Calculated properties

formula & symmetry & case & method & remark & enthalpy of dissolution of the solute from its elemental form [eV] \\
\hline
FeB-type TiSi & Pnma & dilute B solute on Si's site & r²SCAN & with a chemical potential of -0.59 eV for the replaced atom & -0.05 \\
Ca$_{2}$Cu$_{2}$InPd$_{5}$ & No. 127 & dilute Ir impurity & r²SCAN & it replaces Pd; with a chemical potential of -0.53 eV for the replaced atom & 0.19 \\
α′-CoFe & - & dilute Zn impurity & r²SCAN & it replaces Fe; with a chemical potential of -0.43 eV for the replaced atom & -0.17 \\
pentatitanium trisilicide & No. 193 & dilute Pt impurity & r²SCAN & it replaces Si; with a chemical potential of -2.13 eV for the replaced atom & -1.67 \\
Cu$_{3}$Mg$_{2}$Si & No. 194 & dilute As impurity & r²SCAN & it replaces Si; with a chemical potential of -0.85 eV for the replaced atom & -0.77 \\
Mg$_{2}$Pt & No. 140 & dilute Cu impurity & r²SCAN & it replaces Pt; with a chemical potential of -1.69 eV for the replaced atom & 0.28 \\
AlCTi$_{2}$ MAX phase & No. 194 & dilute Cr impurity & r²SCAN & it replaces Ti; with a chemical potential of -0.66 eV for the replaced atom & 0.85 \\
Y2Ir2O7 & Fd-3m & dilute Ag solute & r²SCAN & it replaces Y; with a chemical potential of -8.17 eV for the replaced atom & 0.38 \\